Compound	Symmetry	Case	Method	Remark	Result
wurtzite gallium(III) nitride	P63mc	Mn substitutional on Ga complexed with a Mg substitutional on Ga (Mn_Ga–Mg_Ga), charge -1, spin 2, about Cs symmetry, nucleus: Ga with 4 N at 1.95 to 1.96 Å, 3.17 Å from the atom with the most spin, mean of 2 alike	r2SCAN on HSE06 geometries	the isotropic part lacks core polarization; in a test radical the isotropic part was over 25% off the all-electron value	isotropic hyperfine parameter a(⁶⁹Ga) 11.1 MHz; anisotropic part (A∥ − a_iso)/2 of the ⁶⁹Ga hyperfine interaction 0.64 MHz
wurtzite aluminum nitride	P63mc	Mg substitutional on Al complexed with a Hf substitutional on Al (Mg_Al–Hf_Al), charge -1, spin 1/2, about Cs symmetry, nucleus: Hf with 5 N at 2.04 to 2.92 Å, part of the defect and with the most spin	DD-PBE0 on HSE06 geometries	hardly checked against measurements for such a metal; the orbital term is left out, and may be large; the isotropic part lacks core polarization	isotropic hyperfine coupling constant of ¹⁷⁷Hf 89.3 MHz; axial part (A∥ − A_iso)/2 of the ¹⁷⁷Hf hyperfine tensor 25.0 MHz
Ge(110) covered by 1 ML F (one per top Ge atom)	-	etch step (*Ge)(*GeF)GeF2 + F(g) → (*Ge)GeF3 + *GeF• (F• breaking the Ge-Ge chain bond; once the site has reacted with 1 F2), periodic surface cell, 1.36 nm² in area	r2SCAN+rVV10	-	zero-point energy correction to the reaction energy, from separated reactants to product 0.06 eV
interstitial Ca atom in amorphous hydrogenated silicon carbonitride, a-SiCN:H, containing 21 at.% H	-	average of the lowest-energy sites of the cells	r2SCAN meta-GGA	not checked against measurements; the glass is a bond-switching model; the guest binds to a flaw of the glass in some cells; a charge between them is left out, as it didn't stay on the guest	(0/2+) defect level above the top of the valence band 0.75 eV
platinum dialuminide (PtAl2)	Fm-3m	B bound to the Pt vacancy, 8 Al around B, vacancy creation plus B insertion, α-boron and elemental Pt reservoirs	r2SCAN+rVV10 on rescaled r2SCAN geometries	not checked against measurements	solution energy E_sol excluding zero-point energy 2.64 eV
hydrogen loss from adsorbed SiH3OCH(CH3)2 (SiH3OCH(CH3)2* → SiH2OCH(CH3)2* + H*) on the Si/Ti-terminated C54-TiSi2(131) slab with bulk axes a < b < c	-	-	rev-vdW-DF2	not checked against measurements	Δ_rE for separately adsorbed species -0.53 eV
elementary step HCHO* → HCO* + H* on CH3-covered Ru(0001) with 5.9 preadsorbed CH3 per nm²	-	slab area 1.02 × 10⁻¹⁴ cm² per cell	optB88-vdW//rev-vdW-DF2	the same calculation in rev-vdW-DF2 missed its lab check on clean surfaces' barriers; an adsorbed state may be short-lived	activation barrier for the back reaction starting from separately adsorbed products 0.71 eV
non-crystalline In–Ga–Zn oxide with [In]:[Ga]:[Zn] = 2:3:1	-	O atom (bonded to 1 In and 2 Ga; 3.72 Å from the defect) at interstitial H (charge +1; as a hydroxyl; nearest metals Ga at 2.4 Å, Ga at 2.5 Å, Ga at 3.2 Å, Ga at 3.2 Å and In at 3.5 Å)	HSE06 on r2SCAN geometries	such values missed their lab check; a learned potential made the glass; includes a lasting rearrangement of the glass	C_Q(¹⁷O) 6.14 MHz
amorphous form of Ga2O3	-	Ga atom (neighbours O at 1.86, 1.86, 1.97 and 2.01 Å; nearest metal Ga at 2.66 Å; 1.8 Å from the defect) at an O vacancy with one H 3.0 Å away (charge 0; as H on metal; the missing O was bonded to 3 Ga; the metals nearest to the vacant site are Ga at 1.2 Å, Ga at 1.8 Å, Ga at 2.5 Å, Ga at 3.1 Å and Ga at 3.2 Å)	LAK on r2SCAN geometries	a learned potential made the glass; this form is never the stable one in HSE06	s-channel spin population in the atom's projector augmented-wave sphere 0.019 electrons; on-site p spin magnetisation within the PAW radius 0.029 electrons; on-site d spin population (PAW sphere) 0.020 electrons
tetragonal ZrO2:La,Mo (P42/nmc, 6.25% La and 3.12% Mo relative to all cations)	-	zero stress, one Zr29La2MoO64 special quasirandom structure (SQS)	HSE06 on r2SCAN+rVV10 geometries	not checked against measurements	calculated bandgap energy (counting any defect levels) 3.80 eV
hexagonal lanthana	P-3m1	N substitutional on O (N_O), spin magnetic moments of 0 and 1 μB in charge states +7 and +6, respectively, metastable in charge state +7	HISS	it has rearranged away from the named sites; a lower electronic state was found; one charge is never the lowest (negative U); an unsure charge correction; such values missed their lab check	emission linewidth at 0 K for electron capture by the +7 charge state 0.53 eV
amorphous Ga-Zn-O with Ga:Zn = 2:1	-	O atom (neighbours Ga at 1.82 Å (which has 4 O), Zn at 1.92 Å (4 O), Zn at 1.94 Å (5 O); 2.74 Å from the defect) at interstitial H (charge -1; as H on metal; nearest metals Ga at 1.6 Å, Ga at 2.7 Å, Zn at 2.8 Å, Zn at 3.0 Å and Ga at 3.0 Å)	r2SCAN meta-GGA	such values missed their lab check; a learned potential made the glass; usually not the lowest form at this charge; includes a lasting rearrangement of the glass	C_Q(¹⁷O) 3.91 MHz; quadrupolar asymmetry parameter η_Q 0.53
C interstitial defect in the vicinity of the nitrided SiO2/4H-SiC{0001} polar-face interface	-	0.6 Å into the amorphous SiO2 from interface 2, the C face, (000-1), of 4H-SiC against nitrided SiO2, bonded to 1 C + 3 Si at charge +2, bonded to 1 C + 2 Si at charge -4	r2SCAN meta-GGA	one site in one model; one charge is only metastable; includes a wider rearrangement of the stack; the defect moves or rebonds away from this site; the same calculation in HSE06 missed its lab check	(0/-1) charge transition level above the VBM of 4H-SiC 2.68 eV
F-passivated 2×1 Si(100) surface with each dimer atom capped by a single F	-	one impact of a neutral 15 eV Ar atom, perpendicular incidence, impact site 0.1 Å from the centre of the largest hollow among the top atoms, path missing Si (1.2 Å below the top) by 1.89 Å and Si (2.5 Å below the top) by 0.15 Å, slab temperature 0 K, depth origin at the host's highest atom, increasing downward	r2SCAN molecular dynamics	one trajectory, not a mean	PE gain (t = 1.3 fs) -0.03 eV; PE gain (t = 8.9 fs) 0.00 eV; PE gain (t = 16.6 fs) 0.09 eV; PE gain (t = 24.2 fs) 0.21 eV; PE gain (t = 31.9 fs) 0.70 eV; PE gain (t = 39.9 fs) 2.75 eV
α-cristobalite SiO2(101) with 4.9 single silanols per nm²	-	etch step (*O)SiF3 + ClF3(g) → *OClF2 + SiF4(g) (ClF3 breaking the last Si-O back bond; once the site has reacted with 2 HF), 1.63 nm² cell	r2SCAN+rVV10	the saddle covers only a later part of the step; so low a frequency is only rough	lower bound for the imaginary wavenumber at the transition state 30 cm-1
adsorbate-free RuO2(110)	-	ordered monolayer of the sulfonic acid C4H10O3S (R-SO3H → RSO3* + H*, R = butyl, H* on a surface anion), 1-molecule cell, 2.55 molecules/nm²	BEEF-vdW on rev-vdW-DF2 geometries	not checked against measurements; r2SCAN+rVV10's magnetism here may be an artefact	bare-surface work function Φ_0 5.78 eV
first transition state in the aqueous cleavage of the Sn-O bond of Sn(OH)3-OSn(OH)2CH3 (a cluster model of a tin-oxo resist) by HF2⁻	-	3 further explicit waters, etchant at 1 mol/L, a path on which the metal first binds the new group; at this point: Sn-F forms	B3LYP-D4/C-PCM	-	r(Sn–O_leaving) 2.144 Å; unsigned wavenumber of the imaginary mode 86 cm-1; incipient Sn–F bond length 3.016 Å; angle between the forming bond and the leaving-group bond 72 degrees
non-crystalline In–Ga–Zn oxide with [In]:[Ga]:[Zn] = 3:1:2	-	In atom (with a share of the trapped electrons; neighbours O at 2.13, 2.14, 2.19 and 2.24 Å; nearest metal In at 2.78 Å; 2.05 Å from the defect) at an O vacancy (charge 0; the missing O was bonded to 3 In and 1 Ga; nearest metals In at 1.9 Å, In at 2.1 Å, In at 2.3 Å, Ga at 2.9 Å and Zn at 3.3 Å)	r2SCAN meta-GGA	not checked against measurements; a learned potential made the glass; with the core hole its sign may differ	ΔE_B(In 1s, initial state) with respect to the pristine-film In average 0.31 eV; initial-state In 1s core-level shift (CLS) from the same atom's binding energy in the pristine structure 0.06 eV
initially clean amorphous InGaZnO4 after adsorption of 6.0 HBr/nm²	-	removal of one surface atom as H2O(g), periodic surface cell, 1.16 nm² in area	rev-vdW-DF2//r2SCAN+rVV10	not checked against measurements; a rebuilt layer, which a real surface needn't reach; an upper bound; one patch of a glass that a learned potential made	E_removal (easiest site found, any ligands from the surface) 0.65 eV
sapphire (aluminum oxide)	-	H interstitial complexed with an Y substitutional on Al (H_i–Y_Al), in the q = -1 charge state	r2SCAN meta-GGA	-	mean Bader charge on 3 O atoms at 2.0 Å from the defect centre -1.61 e; QTAIM charge of a single Al atom 2.5 Å away from the defect centre 2.50 e; mean Bader charge on 3 O atoms at 2.7 Å from the defect centre -1.68 e; QTAIM charge of a single Al atom 2.9 Å away from the defect centre 2.51 e; mean Bader charge on 3 Al atoms at 3.0 Å from the defect centre 2.51 e; mean Bader charge on 3 O atoms at 3.0 Å from the defect centre -1.63 e
one Zr atom on substrate-free monolayer 1H-MoSe2 with an isolated O_Se point defect in the top Se sublayer	-	adatom site after deposition from below	r2SCAN+rVV10	this method missed its lab check	z coordinate relative to the sheet's mid-plane -3.28 Å
interstitial H near the Si3N4/GaN interfaces on both polar faces	-	a-Si3N4/GaN(0001) (Ga face) interface 1, 5.0 Å into the a-Si3N4, 1 N bonded at q = +1, 1 Si bonded at q = -1	HSE06 hybrid DFT	one site in one model; its depth differs with its charge; this method missed its lab check; includes rebonding	ΔQ (+1/-1) 5.4 amu^½ Å
RuTi	Pm-3m	Be substitutional on Ti (Be_Ti)	PBEsol on r2SCAN geometries	not checked against measurements; may not be converged with the cell's size	solution energy of Be relative to bulk Be and bulk Ti 0.89 eV
HfZrO4	Pc	Y on Hf's site, polar orthorhombic phase, Hf and Zr in alternate (001) planes, charge +1, spin 1, about C1 symmetry, nucleus: Y with 7 O at 2.15 to 2.40 Å, part of the defect, 4.63 Å from the atom with the most spin	HSE06 hybrid DFT	a lower, rearranged state exists; the defect's images may have set the spin's place; the isotropic part lacks core polarization	A_iso(⁸⁹Y) -1.25 MHz; ⁸⁹Y dipolar hyperfine coupling constant T (A∥ = A_iso + 2T) -0.51 MHz